{"formula": "InGa4PSb4", "sg": "R3m, rhombohedral", "case": "neutral indium-on-antimony antisite defect (site 2 of 4), 30-atom host supercell, chemical potentials taken from the elemental phases", "xc": "PET-MAD-S 1.6 (machine-learned potential)", "defect formation energy [eV]": 1.55}
{"formula": "HfTiGe2O8", "sg": "Imm2", "case": "neutral O vacancy (site 2 of 4), 24-atom cell", "xc": "vdW-DF3-opt1", "computed widest gap near the Fermi level [eV]": 0.970, "computed gap between filled and empty levels [eV]": 0.970}
{"formula": "Hf2Ni", "sg": "I4/mcm, tetragonal", "case": "substitutional copper impurity at the nickel site, 25% Cu-doped", "xc": "WC", "density of states within about 0.4 eV of the Fermi level [states/eV per atom]": 1.136}
{"formula": "Cu2In", "sg": "Fd-3m, cubic", "case": "substitutional magnesium impurity at the indium site, 1-in-8 replacement", "xc": "r2SCAN+SOC", "remark": "doubtful", "density of states within about 0.4 eV of the Fermi level [states/eV per atom]": 0.321}